First-principles data

According to optB88-vdW//rev-vdW-DF2, the reaction Ru(tmm)(CO)2* → Ru(CO)2* + tmm* on Ru(0001) precovered with 9.8 O per nm² (1.02 nm² cell, tmm: trimethylenemethane) (remark: the same calculation in rev-vdW-DF2 missed its lab check on clean surfaces' barriers; the layer rearranges into a higher form than its reference, and a lower one may exist; the barrier may be too low, as DFT didn't follow the whole path; DFT didn't follow the whole path) has a forward activation barrier from the adsorbed reactant of 3.42 eV, a reverse E<sub>a</sub> relative to isolated adsorbed products of 4.00 eV and an E<sub>TS</sub>(covered) − E<sub>TS</sub>(clean), both relative to the gas phase of 4.19 eV. According to transition-state theory on rev-vdW-DF2//r2SCAN+rVV10, Mo(CO)6 adsorbed on a full inhibitor layer of benzotriazole (bound by benzotriazole + OH* → C6H4N3* + H2O; 2.1 per nm²) on a-SiO<sub>2</sub> with an OH site density of 4.1 sites/nm² (A = 1.45 nm², P = 10 Pa) (remark: not checked against measurements; one patch of a glass that a learned potential made; the slab has a lower form; with estimated vibrations) has a log10(equilibrium coverage) of the molecularly adsorbed species at 250 °C, as a fraction of sites and with reactions neglected of -7.7. At the rev-vdW-DF2//r2SCAN+rVV10 level, the reaction O-H* + SiMe2(NMe2)2 → O-SiMe2(NMe2)* + HNMe2 (SiMe2(NMe2)2 = bis(dimethylamino)dimethylsilane) on a-Al<sub>2</sub>O<sub>3</sub> with an OH site density of 7.2 sites/nm² (cell footprint 1.11 nm²) (remark: not checked against measurements; one patch of a glass that a learned potential made; the slab has a lower form) shows an overall reaction energy, separated reactants to separated products of -0.90 eV. According to r2SCAN+rVV10, the reaction AlMe3 → AlMe2* + Me* (dissociative adsorption) on bare amorphous InGaZnO4 (1.16 nm² cell) (remark: one patch of a glass that a learned potential made; charges from the smooth valence density) has a total Bader charge of the atoms that came from the gas (with the products adsorbed) of 0.52 e.